First-principles data

Compound  Symmetry  Theory  Result
CaTi2O4  Cmcm  r²SCAN+U, quasi-harmonic to first order  mean linear thermal expansion at 300 K by r2SCAN+U 8.1 10⁻⁶/K; mean linear thermal expansion from 300 to 1000 K by r2SCAN+U 9.6 10⁻⁶/K; mean Grüneisen parameter at 300 K by r2SCAN+U 1.44; thermal pressure coefficient at 300 K by r2SCAN+U 4.16 MPa/K
Li4Cr5Ti3O16  P2/m  r²SCAN+U, quasi-harmonic to first order  mean linear thermal expansion at 300 K by r2SCAN+U 9.4 10⁻⁶/K; mean linear thermal expansion from 300 to 1000 K by r2SCAN+U 11.4 10⁻⁶/K; mean Grüneisen parameter at 300 K by r2SCAN+U 1.266; thermal pressure coefficient at 300 K by r2SCAN+U 3.78 MPa/K
murdochite-type Ni6MnO8  -  r²SCAN+U, quasi-harmonic to first order  mean linear thermal expansion at 300 K by r2SCAN+U 9.1 10⁻⁶/K; mean linear thermal expansion from 300 to 1000 K by r2SCAN+U 10.6 10⁻⁶/K; mean Grüneisen parameter at 300 K by r2SCAN+U 1.47; thermal pressure coefficient at 300 K by r2SCAN+U 4.88 MPa/K
quadruple perovskite YCu3Cr4O12  -  r²SCAN+U, quasi-harmonic to first order  mean linear thermal expansion at 300 K by r2SCAN+U 6.0 10⁻⁶/K; mean linear thermal expansion from 300 to 1000 K by r2SCAN+U 7.6 10⁻⁶/K; mean Grüneisen parameter at 300 K by r2SCAN+U 1.28; thermal pressure coefficient at 300 K by r2SCAN+U 4.04 MPa/K
Ti2VO4  Cmmm  r²SCAN+U, quasi-harmonic to first order  mean linear thermal expansion at 300 K by r2SCAN+U 7.4 10⁻⁶/K; mean linear thermal expansion from 300 to 1000 K by r2SCAN+U 9.1 10⁻⁶/K; mean Grüneisen parameter at 300 K by r2SCAN+U 1.24; thermal pressure coefficient at 300 K by r2SCAN+U 3.68 MPa/K
orthorhombic Mn3V2O8  -  r²SCAN+U, quasi-harmonic to first order  mean linear thermal expansion at 300 K by r2SCAN+U 8.8 10⁻⁶/K; mean linear thermal expansion from 300 to 1000 K by r2SCAN+U 9.9 10⁻⁶/K; mean Grüneisen parameter at 300 K by r2SCAN+U 1.10; thermal pressure coefficient at 300 K by r2SCAN+U 2.91 MPa/K
zircon-type HoCrO4  -  r²SCAN+U, quasi-harmonic to first order  mean linear thermal expansion at 300 K by r2SCAN+U 3.7 10⁻⁶/K; mean linear thermal expansion from 300 to 1000 K by r2SCAN+U 4.7 10⁻⁶/K; mean Grüneisen parameter at 300 K by r2SCAN+U 0.65; thermal pressure coefficient at 300 K by r2SCAN+U 1.56 MPa/K
Sr2GdMoO6  P2_1/c  r²SCAN+U, quasi-harmonic to first order  mean linear thermal expansion at 300 K by r2SCAN+U 7.1 10⁻⁶/K; mean linear thermal expansion from 300 to 1000 K by r2SCAN+U 8.1 10⁻⁶/K; mean Grüneisen parameter at 300 K by r2SCAN+U 1.23; thermal pressure coefficient at 300 K by r2SCAN+U 2.98 MPa/K
PbNiF6  R-3  r²SCAN+U, quasi-harmonic to first order  mean linear thermal expansion at 300 K by r2SCAN+U 21.7 10⁻⁶/K; mean Grüneisen parameter at 300 K by r2SCAN+U 0.62; thermal pressure coefficient at 300 K by r2SCAN+U 1.61 MPa/K; thermal expansion along a at 300 K by r2SCAN+U 32.1 10⁻⁶/K; thermal expansion along b at 300 K by r2SCAN+U 32.1 10⁻⁶/K; thermal expansion along c at 300 K by r2SCAN+U 0.9 10⁻⁶/K
Mn5O8  C2/m  r²SCAN+U, quasi-harmonic to first order  mean linear thermal expansion at 300 K by r2SCAN+U 7.1 10⁻⁶/K; mean linear thermal expansion from 300 to 1000 K by r2SCAN+U 8.6 10⁻⁶/K; mean Grüneisen parameter at 300 K by r2SCAN+U 1.11; thermal pressure coefficient at 300 K by r2SCAN+U 3.16 MPa/K
Cr2TiO5  Cmcm  r²SCAN+U, quasi-harmonic to first order  mean linear thermal expansion at 300 K by r2SCAN+U 4.8 10⁻⁶/K; mean linear thermal expansion from 300 to 1000 K by r2SCAN+U 6.3 10⁻⁶/K; mean Grüneisen parameter at 300 K by r2SCAN+U 0.992; thermal pressure coefficient at 300 K by r2SCAN+U 2.65 MPa/K
Ti3V2O9  C2/c  r²SCAN+U, quasi-harmonic to first order  mean linear thermal expansion at 300 K by r2SCAN+U 6.6 10⁻⁶/K; mean linear thermal expansion from 300 to 1000 K by r2SCAN+U 8.1 10⁻⁶/K; mean Grüneisen parameter at 300 K by r2SCAN+U 1.43; thermal pressure coefficient at 300 K by r2SCAN+U 4.24 MPa/K